First-principles data

We ran RPBE//rev-vdW-DF2 on the O-transfer step from adsorbed PF2O to the Mo(110) surface, PF2O* → PF2* + O* (remark: not checked against measurements) and found that its ΔEr (each adsorbed species calculated separately) is -0.83 eV.

We ran RPBE on pseudomorphic Re on Au(111) (remark: the same calculation in r2SCAN+rVV10 missed its lab check on wetting) and found that its incremental formation energy per atom of layer 1 vs. unstrained bulk metal (negative values indicate wetting) is 2.22 eV, its layer 2 addition energy per atom, relative to the equilibrium bulk metal is -0.75 eV, its layer 3 addition energy per atom, relative to the equilibrium bulk metal is 0.55 eV, its surface energy change Δγ at 1 ML, with the film metal referenced to its bulk is 4.65 J m-2, its monolayer binding energy per adatom, relative to atoms in vacuum, for the first ML (> 0 if bound) is 4.83 eV and its energy per atom to bury the first monolayer beneath the top substrate layer is -0.73 eV.

When the N–Cu complex (N(O)–Cu(i)) in corundum (alumina) (ground-state configuration in each charge state) is calculated with HSE06 hybrid DFT (remark: not checked against measurements), the relaxation volume ΔV_rel of the 0 charge state is 12.5 Å³, the dE_f/dε for biaxial strain in the (001) plane, tension positive, q = 0 is -214 meV/%, the lowest slope of formation energy vs. tensile strain among defect orientations, uniaxial stress along [100], charge 0 is -89 meV/% and the highest slope of formation energy vs. tensile strain among defect orientations, uniaxial stress along [100], charge 0 is -68 meV/%.

We ran r2SCAN+rVV10 on polar orthorhombic (Pca21) HfO2 with Sn on 6.25% of the cation sites ((001) film at +2% biaxial strain, one quasi-random Hf30Sn2O64 cell, single domain, axis 1 the long one and 3 along the polarization as counted from fluorite) (remark: not checked against measurements) and found that its C11 is 214 GPa, its C22 is 375 GPa, its C33 is 361 GPa, its C23 is 104 GPa, its C13 is 47 GPa and its C12 is 59 GPa.

We ran HSE06 (partly with r2SCAN force constants) + T-matrix and Boltzmann transport on Pb on Ga's site in zinc-blende GaAs (F-43m) (charge +1, no free-carrier scattering, 1e20 defects/cm³) (remark: the same calculation in r2SCAN missed its lab check on dopants that give free carriers; the defect's scattering is probably a little low; from a small supercell, whose images affect the defect strongly) and found that its average defect scattering rate of 0.5 THz phonons from the force-constant difference alone is 0.0036 ns⁻¹, its average defect scattering rate of 1 THz phonons from the force-constant difference alone is 0.079 ns⁻¹, its average defect scattering rate of 1.5 THz phonons from the force-constant difference alone is 0.73 ns⁻¹, its average defect scattering rate of 2 THz phonons from the force-constant difference alone is 14 ns⁻¹, its average defect scattering rate of 3 THz phonons from the force-constant difference alone is 14 ns⁻¹ and its average defect scattering rate of 4 THz phonons from the force-constant difference alone is 0.39 ns⁻¹.

When PH3 adsorbed on OH-terminated amorphous SiO2 (4.1 OH nm⁻²) (undissociated, 0.69 molecules/nm²) is calculated with r2SCAN+rVV10 (remark: one small patch, and a learned potential made the glass; the surface is metastable, as it has a lower form), the nearest nonbonded approach of adsorbate P to surface H is 2.31 angstrom and the largest Δd(P-H) on adsorption is -0.009 angstrom.

We ran r2SCAN+rVV10 on r2SCAN geometries on interstitial Cu in amorphous Zr2Al2O7 (q = +1, midgap Fermi level, mean over the most stable site in each supercell) (remark: not checked against measurements; a learned potential made the glass; the glass settled further in some cells) and found that its solution energy referenced to bulk Cu is 1.04 eV and its E_sol (ref. free Cu atom) is -3.09 eV.

We ran r2SCAN+rVV10//rev-vdW-DF2 on Al(CH3)2Br adsorbed on Al-terminated Al3Ti(110) (remark: the same calculation in rev-vdW-DF2 missed its lab check on binding energies; an adsorbate has partly split; some starts fell apart, so it may be short-lived) and found that its ΔG_ads (harmonic approximation, 200 °C, 10 Pa) is 0.11 eV, its ΔG_ads (harmonic approximation, 300 °C, 10 Pa) is 0.38 eV and its ΔG_ads (harmonic approximation, 400 °C, 10 Pa) is 0.64 eV.

When the post-reactive complex for SiCl4 + AlI3 → SiCl3I + AlClI2 (ligand exchange, gas phase) (singlet state) is calculated with PW6B95-D3(BJ)//ωB97X-D3(BJ) (remark: not checked against measurements), the enthalpy relative to the separated reactants at 298 K is -26.3 kJ mol⁻¹.

When one Sc atom on a perfect, vacancy-free 1T-PtS2 ML sheet (freestanding) is calculated with RPBE on r2SCAN+rVV10 geometries (remark: not checked against measurements; a trap on the path costs more to leave), the activation energy for penetration of the sheet from the site where it lands is 0.55 eV.

We ran LAK on r2SCAN geometries on a Zn atom (neighbours O at 1.90, 1.96, 2.02 and 2.08 Å; nearest metal Ga at 2.93 Å; 3.48 Å from the defect) at interstitial H (charge +1; as a hydroxyl; nearest metals Zn at 2.3 Å, In at 2.6 Å, Ga at 2.7 Å, In at 2.7 Å and In at 2.9 Å) in amorphous oxide with a metal composition of In:Ga:Zn = 4:1:1 (remark: such values missed their lab check; a learned potential made the glass; includes a lasting rearrangement of the glass) and found that its zinc-67 quadrupolar coupling C_Q is -24.2 MHz and its ηQ is 0.17.

When the reaction Hf(NMe2)4 → C8H23HfN4* + H* (by C-H scission; Hf(NMe2)4 = tetrakis(dimethylamido)hafnium) at a full inhibitor layer of butylamine (bound by BuNH2 → C4H10N* + ½ H2; 2.5 per nm²) on clean ruthenium (0001) surface (supercell area of 1.57 nm²) is calculated with optB88-vdW//r2SCAN+rVV10 (remark: not checked against measurements), the ΔETS (vs. separated reactants) is 0.07 eV, the barrier height measured from the adsorbed state is 1.29 eV, the increase in TS energy caused by the inhibitor, relative to the uninhibited surface, each at its best site is 2.80 eV and the final-state energy with products adsorbed, relative to reactants at infinite separation is -0.41 eV.

When a Ga atom (neighbours O at 1.86, 1.88, 1.95, 2.01 and 2.02 Å; nearest metal Zn at 2.79 Å; 2.38 Å from the defect) at an O vacancy (charge +2; the missing O was bonded to 1 In, 2 Ga and 1 Zn; nearest metals In at 2.3 Å, Zn at 2.3 Å, Ga at 2.4 Å, Ga at 2.7 Å and Ga at 2.9 Å) in amorphous InGaZnO4 (a-InGaZnO4) is calculated with HSE06 ΔSCF on r2SCAN geometries (remark: not checked against measurements; a learned potential made the glass; includes a lasting rearrangement of the glass; without the cell's charged background, about 0.2 eV higher per unit of positive charge), the XPS chemical shift ΔEb of the Ga 2p level relative to its mean in the defect-free film is -0.11 eV.

When the reactant complex of the gas-phase ligand exchange AlH(CH3)2 + SiH3N(CH3)2 → AlH(N(CH3)2)(CH3) + SiH3CH3 (singlet state) is calculated with ωB97X-D3(BJ), the Si–C distance (bond formed in the reaction) is 3.86 angstrom and the Mayer bond order of the Si–C bond formed in the reaction is 0.00.

We ran r2SCAN+rVV10 on a shorted capacitor of tetragonal (P4mm) KNbO3 (001) between Pt(001) electrodes (17 cation planes thick, ending in NbO2, fcc Pt strained to fit the film, abrupt single-domain model, at the interface that the polarization points away from) (remark: not checked against measurements) and found that its 2D density of O(film)···Pt(electrode) close contacts is 12.7 per nm², its length of the shortest contact between oxygen in the film and platinum in the electrode is 2.19 angstrom, its mean contact distance between the film's oxygen and the electrode's platinum atoms is 2.19 angstrom, its 2D density of Nb(film)···Pt(electrode) close contacts is 25.4 per nm², its length of the shortest contact between niobium in the film and platinum in the electrode is 2.96 angstrom and its mean contact distance between the film's niobium and the electrode's platinum atoms is 2.96 angstrom.

When rutile TiO2 with 1 Sn for Ti in 8 formula units ((110) film clamped to the lattice of IrO2, space group P1, the ideal rutile cell's axes a ≤ b, single domain at 0 K and fixed strain) is calculated with DFT-LDA (remark: the same calculation in r2SCAN+rVV10 missed its lab check; the cell is polar, so this may be a frozen ferroelectric's response; undoped rutile TiO2 comes out much too soft), the ⟨εs⟩ is 234, the static relative permittivity along the film normal is 125, the static k-value in the a direction is 248, the static permittivity in the b direction is 267 and the static permittivity εc is 187.